DFT results

TlAgCoBr₄ (I4̄, no. 82); r2SCAN+U+rVV10; mean spins with what they induce (Co): 3 μB
Ba₂GaSn (P2₁/m, no. 11); r2SCAN; mean spins with what they induce (Ga): 0.55 μB
BaMgIrO₆ (P312, no. 149); r2SCAN; mean spins with what they induce (Ir): 1 μB
Y₂MgRu₂ (Immm, no. 71); r2SCAN; mean spins with what they induce (Ru): 0.40 μB
CaFe₂Si₂ (I4/mmm, no. 139); r2SCAN (remark: With all its spins parallel, the crystal lies 7.2 meV per spin above this order in r2SCAN, which is far more than in the model. So its spins don't follow the model, and none of these values can be relied on); mean spins with what they induce (Fe): 2.23 μB
YCr2C2 (Fddd); r2SCAN (remark: With all its spins parallel, the crystal lies 48 meV per spin above this order in r2SCAN, which is far more than in the model. So its spins don't follow the model, and none of these values can be relied on); mean spins with what they induce (Cr): 1.44 μB
NdFeSi₂ (Cmcm, no. 63); r2SCAN (remark: With all its spins parallel, the crystal lies 4.0 meV per spin above this order in r2SCAN, which is far less than in the model. So its spins don't follow the model, and none of these values can be relied on); mean spins with what they induce (Fe): 2.05 μB
WMo₂Cl₁₂ (P3̄1m, no. 162); r2SCAN+U+rVV10; mean spins with what they induce (Mo): 3 μB
AgMgPdF₆ (C2/c, no. 15); r2SCAN; mean spins with what they induce (Pd): 1 μB
AgMnF₆ (I4/mmm, no. 139); r2SCAN+U; mean spins with what they induce (Ag): 1 μB; mean spins with what they induce (Mn): 3 μB
Cs₄IrO₄ (C2/m, no. 12); r2SCAN; mean spins with what they induce (Ir): 3 μB
TiRuRhSn (F4̄3m, no. 216); r2SCAN; mean spins with what they induce (Ru): 0.41 μB; mean spins with what they induce (Rh): 0.58 μB